| crystal | space group | case | method | remark | E_surf [J m⁻²] | expt. |
|---|---|---|---|---|---|---|
| Na₂Zn | I4/mcm, tetragonal | (1 0 1) surface plane, 9.0 Å film | DFT (PBE) | - | 0.27 | - |
| B1 PbSe | - | (0 0 1) surface plane, 18.6 Å film | WC | doubtful: it includes the strain energy of another functional's geometry | 0.23 | - |
| Mo₂N | R-3m, rhombohedral | (11-20) surface plane, 5.8 Å film | DFT (PBEsol) | doubtful: it includes the strain energy of another functional's geometry | 2.93 | - |
| MgLa2TiO6 | P21/c | (010) surface, 5.6 Å film | DFT (LDA) | doubtful: it includes the strain energy of another functional's geometry | 1.38 | - |
| Zr2N | P42/mnm | (001) surface, 4.9 Å film | DFT (r2SCAN) | - | 2.30 | - |
| MgZnO2 | Pmmn | (100) surface, 7.6 Å film | DFT (PBE) | - | 1.76 | - |
| bcc Fe | Im-3m, cubic | (1 1 0) surface plane, 10.0 Å film | PW91 | - | 2.48 | Fe (δ, Im-3m): mean surface energy 1.91 J/m² (at melting point, in argon, zero creep) |
| Ca₂NCl | P-3m1, trigonal | (11-20) surface plane, 3.6 Å film | DFT (PBE) | - | 0.55 | - |
| Pb₂SnS₂Se | P3m1, trigonal | (11-20) surface plane, 6.4 Å film | SevenNet-0 (machine-learned potential) | - | 0.31 | - |
| monoclinic ZrO2 | P21/c | (010) surface, 7.8 Å film | rigid-ion Morse (force field) | - | 3.82 | ZrO2 (monoclinic, P21/c): mean surface energy 3.4 J/m² (surface enthalpy, anhydrous surface, averaged over facets, calorimetry on nanoparticles) |
| Li₅Sn₂ | R-3m, rhombohedral | (0001) surface plane, 6.6 Å film | PET-OMAD-S (machine-learned potential) | - | 0.67 | - |
| ZrTiSi₄ | Amm2, orthorhombic | (0 1 0) surface plane, 7.2 Å film | DFT (PBEsol) | - | 2.13 | - |